hybrid DFT (HSE06) run on 4H-carborundum [P6_3mc, No. 186], substitutional Ta on the C site, 4H phase, k site of the C sublattice, net charge +1, with off-center relaxation of Ta (remark: from a small supercell, whose images affect the defect strongly) finished: on-site force constant of Ta along the softest direction = 18.8 eV/Å², on-site IFC of Ta (intermediate axis) = 37.9 eV/Å², Ta self-force constant along the stiffest principal axis = 38.4 eV/Å²